## BaSrAg4Ge2Si2 in Amm2, +4.5% biaxial strain in the (001) plane
HSE06 hybrid DFT results
density of states within about 0.2 eV of the Fermi level: 0.323 states/eV per atom
mean in-plane stress, positive in tension: 3.920 GPa

## Si₂CGe in R3m, no. 160
GGA-PBEsol results
density of states within about 0.2 eV of the Fermi level: 0.193 states/eV per atom